Computed values

* silanol-terminated SiO2 (α-cristobalite, (101) face) with 4.9 single ≡Si–OH sites per nm², O atom (in HHfI2O; bonded to H and Hf; accepting an H bond from O) of the adsorbed product of the step O-HfI3* + H2O → O-HfI2(OH)* + HI (earlier: HfI4 binds at O-H and loses I as HI), 0.61 nm⁻² coverage: r2SCAN ΔSCF on r2SCAN+rVV10 geometries (remark: its lab check passed, but had no case like this; the product may have lower forms) oxygen 1s ionisation energy referred to the adsorbate-free surface's vacuum level after calibration against a single measured line 537.86 eV, E_B(O 1s) − E_B(substrate O 1s) -0.11 eV, initial-state O 1s chemical shift referenced to the substrate signal 0.14 eV, final-state contribution to the O 1s core-level shift relative to the substrate peak -0.25 eV